1. PbHgSSe (P4/mmm, No. 123): PET-OMat-S (machine-learned potential) formation enthalpy -0.22 eV atom⁻¹
2. ScCrC2 (P63/mmc): DFT-PBE (remark: doubtful: it includes the strain energy of another functional's geometry) formation enthalpy -0.41 eV atom⁻¹
3. cubic vacancy-ordered double perovskite Rb2SnI6: PBE+D3 formation enthalpy -1.25 eV atom⁻¹
4. NbPtSe2Te2 (P2/m, No. 10): vdW-DF2 (remark: doubtful: it includes the strain energy of another functional's geometry) formation enthalpy -0.18 eV atom⁻¹
5. Ge2ZrTiO8 (P-42m, No. 111): SevenNet-l3i5+D3(BJ) (machine-learned potential) formation enthalpy -2.28 eV atom⁻¹
6. GaP: RPBE+D3 formation enthalpy -0.45 eV atom⁻¹; vs measured: formation enthalpy = -102.5 kJ/mol, or -0.5312 eV/atom (zincblende, 300 K)
7. GeHf3O8 (Pmmm, No. 47): MACE-MPA-0 (machine-learned potential) formation enthalpy -3.16 eV atom⁻¹
8. ordered CdSe0.5Te0.5 (P3m1, No. 156): MS2 (remark: doubtful: it includes the strain energy of another functional's geometry) formation enthalpy -0.47 eV atom⁻¹
9. BaAg2O2 (I41/amd, No. 141): DFT-PBEsol formation enthalpy -1.16 eV atom⁻¹
10. MgSc (R-3m, No. 166): PET-OMat-S (machine-learned potential) formation enthalpy 0.02 eV atom⁻¹
11. Sc2LuAlO6 (R3, No. 146): DFT (LDA) formation enthalpy -3.79 eV atom⁻¹
12. ThO2 (P42/mnm, No. 136): DFT-r2SCAN formation enthalpy -3.97 eV atom⁻¹; vs measured: ThO2 (fluorite, Fm-3m): formation enthalpy = -1226.4 kJ/mol (298 K, combustion calorimetry)
13. NiAgCu2In2 (P-6m2): DFT-PBE formation enthalpy 0.10 eV atom⁻¹
14. Hf6Co8Ni8P7 (Fm-3m, No. 225): DFT-PBE formation enthalpy -0.75 eV atom⁻¹
15. Sb4NBr (P3m1, No. 156): DFT-PBE (remark: doubtful: it includes the strain energy of another functional's geometry) formation enthalpy 0.28 eV atom⁻¹
16. W3MoGe2Si6 (C2/m, No. 12): DFT-PBEsol (remark: doubtful: it includes the strain energy of another functional's geometry) formation enthalpy -0.36 eV atom⁻¹
17. Sr3Si2As4 (C2/c): SevenNet-l3i5 (machine-learned potential) formation enthalpy -0.84 eV atom⁻¹
18. PdMg2Zn (P4/mmm): MACE-MPA-0 (machine-learned potential) formation enthalpy -0.43 eV atom⁻¹
19. In2NCl (P3m1, No. 156): rVV10 formation enthalpy -0.19 eV atom⁻¹
20. SiZr3O8 (P-4m2, No. 115): MACE-MPA-0 (machine-learned potential) formation enthalpy -3.02 eV atom⁻¹
21. Ba2ZrTiO6 (Fm-3m, No. 225): DFT-PBE (remark: doubtful: it includes the strain energy of another functional's geometry) formation enthalpy -3.17 eV atom⁻¹
22. Ag2NiSiO4 (Pc, No. 7): PBE+U formation enthalpy -1.58 eV atom⁻¹
23. K2Ca2AsBi (P4mm, No. 99): DFT-PBE formation enthalpy -0.77 eV atom⁻¹
24. Hf2Pb3C3Sn2 (R3m, No. 160): DFT-PBEsol (remark: doubtful: it includes the strain energy of another functional's geometry) formation enthalpy 1.02 eV atom⁻¹